## Mg$_2$ZnF$_6$ (space group P4$_2$/mnm)
DFT (r2SCAN) results
shear modulus μ: 48 GPa
Young's modulus (Y): 126 GPa

## MnSc$_2$Mo$_2$O$_{12}$(100) (space group Pbcn), slab: large
the study of adsorption in HSE06 (starting from r²SCAN's structures) results
HSE06 adsorption energy of OH: 2.33 eV

## Cu$_5$O$_5$N (space group P$\bar{1}$)
r²SCAN+U+rVV10 results
average volume per atom: 11.4 A^3/atom

## Ru$_3$PdAl$_4$ (space group Pmmm)
DFT (r2SCAN) results
formation enthalpy: -0.83 eV/atom

## ordered In$_{0.5}$GaAl$_{0.5}$O$_3$ (space group Pna2$_1$)
G₀W₀@r²SCAN (with r²SCAN's spin-orbit coupling added) results
computed lowest direct energy gap at the G0W0 level including spin–orbit interaction: 5.03 eV
computed difference between the direct and fundamental band gaps (G0W0+SOC): 0.05 eV

## TaNbC (space group P2$_1$/m), neutral V$_{C}$ center, C-rich
DFT (r2SCAN) results
energy of formation: 3.37 eV

## U$_3$Ir$_3$Sb$_4$ (space group I$\bar{4}$3d)
DFT (r2SCAN) results
remark: the magnetic order is undecided
magnetization M: 0.24 μ_B/atom

## Ca$_8$LaPt$_6$ (space group R$\bar{3}$)
r²SCAN+rVV10 results
average volume per atom: 25.1 A^3/atom

## Sc4Ag3Ga (space group P4/mmm), (100) surface
DFT (r2SCAN) results
surface energy: 1.28 J/m^2

## AgCuGaBS4 (space group Pc), P on S's site
the study of a defect (r²SCAN+rVV10, along one configuration coordinate) results
total Huang-Rhys (HR) factor of the defect centre: 3.4

## Hf2Mo2SiO12 (space group Pbcn)
DFT (r2SCAN) results
D$_{calc}$: 4.32 g/cm3
signed distance to the hull of all other phases (positive above): 29 meV atom⁻¹
cohesive energy of the solid: 6.53 eV/atom

## HfSi$_2$N$_4$ (space group R$\bar{3}$m)
DFT (r2SCAN) results
shear modulus μ: 84 GPa
Young's modulus (Y): 197 GPa

## Zn$_{15}$Sn$_8$GeSi$_8$P$_{32}$ (space group P$\bar{4}$)
r²SCANh results
computed energy gap: 0.29 eV

## Hf$_{12}$Ti$_{35}$Re (space group Amm2)
DFT (r2SCAN) results
D$_{calc}$: 7.48 g/cm3
signed distance to the hull of all other phases (positive above): 67 meV atom⁻¹
cohesive energy of the solid: 5.13 eV/atom
D(E$_F$): 0.89 per eV per atom

## BaScO2F (space group P4/mmm)
DFT (r2SCAN) results
computed energy gap: 3.62 eV

## La$_3$Ru$_4$Ge$_4$ (space group I4/mmm)
DFT (r2SCAN) results
average volume per atom: 20.6 A^3/atom